monoclinic-phase HfO₂ (-111), bare prior to replacing O with 2 Cl (0.8 per square nanometre), recoil ejection of HfCl from the surface, Hf at z_top − 1.77 Å (z_top = highest atom), HfCl kicked as one unit along the outward normal with its shared ligands, bonded to the surface via 5 Hf-O, 1 Hf-Cl and 1 Cl-Hf, A = 1.31 nm², T = 0 K, 19.6 eV recoil, single trajectory; r²SCAN molecular dynamics (remark: may be off, as the trajectory didn't conserve energy well); rise in potential energy 150.36 fs into the simulation 13.23 eV; rise in potential energy 199.95 fs into the simulation 12.83 eV; rise in potential energy 243.04 fs into the simulation 12.93 eV; rise in potential energy 290.26 fs into the simulation 14.83 eV; rise in potential energy 348.41 fs into the simulation 14.97 eV